| Formula | Symmetry | Case | Method | Remark | Result |
|---|---|---|---|---|---|
| 4H-carborundum | P6₃mc | complex of a substitutional boron impurity at the carbon site and a silicon vacancy, on the hexagonal C and hexagonal Si sites, net moment 0 μB at charge +1 and 1 μB at charge 0 | DFT-HSE06 | one charge is never the lowest (negative U); the same atoms are lower as another defect; the spin is unsure; it has rearranged away from the named sites | (+1/0) defect level above the top of the valence band 2.25 eV; (+1/0) defect level below the bottom of the conduction band 0.89 eV |
| monoclinic ZrO2 | P21/c | Nb on Zr's site, net spin 0 μB at charge +1 and 1 μB at charge 0 | HISS | this method missed its lab check | (+1/0) defect level above the top of the valence band 4.19 eV; (+1/0) defect level below the bottom of the conduction band 1.95 eV |
| HfSiO4 | I41/amd | Y on Hf's site next to interstitial H, in its lowest form at each charge | DD-r2SCAN | not checked against measurements | (+1/0) defect level above the top of the valence band 0.70 eV; pressure derivative of the (+1/0) level position above the valence-band maximum -9 meV/GPa; pressure coefficient of E_C − ε(+1/0) 33 meV/GPa |
| in-layer H interstitial defect in free-standing ML 1T-ZrSe₂ | - | - | r2SCAN+rVV10+SOC | the same atoms are lower as another defect; such values missed their lab check | (+1/-1) defect level above the top of the valence band 0.15 eV; (+1/-1) defect level below the bottom of the conduction band 0.54 eV; (+1/-1) transition level referenced to vacuum -5.68 eV |
| diamond (carbon) | - | substitutional iridium dopant, spin-polarized, total moment 1 μB at charge state 0 and 0 μB at charge state -1 | DFT-r2SCAN | this method missed its lab check | (0/-1) defect level above the top of the valence band 3.86 eV; (0/-1) defect level below the bottom of the conduction band 0.50 eV |
| Fe on Hf's site in free-standing monolayer 1T-HfSe2 | - | - | r2SCAN+rVV10 | a shallow level, mostly set by the cell's size; depends on the cell's size; such values missed their lab check | (0/-1) defect level above the top of the valence band 0.19 eV; (0/-1) defect level below the bottom of the conduction band 0.76 eV; (0/-1) transition level referenced to vacuum -5.71 eV |
| InGaZnO4 | P2/m | W on In's site next to a vacancy of Ga, with its cations ordered, on the In site with 6 O neighbours at a mean 2.19 Å, net spin 2 μB at charge +2 and 1 μB at charge +1 | HISS | this method missed its lab check | (+2/+1) defect level above the top of the valence band 1.24 eV; (+2/+1) defect level below the bottom of the conduction band 2.80 eV |
| Ta on Mo's site in free-standing monolayer MoS2 (2H) under 2% biaxial compression | - | - | rev-vdW-DF2 | such values missed their lab check | (0/-1) defect level above the top of the valence band 0.48 eV; (0/-1) defect level below the bottom of the conduction band 1.33 eV; (0/-1) transition level referenced to vacuum -5.58 eV |